Computed values

transition-state theory on rev-vdW-DF2//r²SCAN+rVV10 (no better than guessing on published processes) predicts that the initial uptake of HfCl4 after the inhibitor iodoethane (100 Pa; a layer with a one-molecule gap in each cell wherever it stays) on pair of bare Ru(0001) and, as its reference, amorphous HfO₂ with 6.7 OH/nm² (precursor pressure of 10 Pa) (remark: this method missed its lab check on sticking probabilities; first steps on ideal surfaces, not a film's selectivity; one patch of a glass that a learned potential made; this approach missed its lab check on selectivity; uptake on HfO2 may be too high; uptake on Ru(0001) may be too high) has a decadic logarithm of the uptake rate ratio r(Ru(0001))/r(HfO₂) at 150 °C of 0.0, a decadic logarithm of the uptake rate ratio r(Ru(0001))/r(HfO₂) at 250 °C of 0.0 and a decadic logarithm of the uptake rate ratio r(Ru(0001))/r(HfO₂) at 350 °C of 0.0.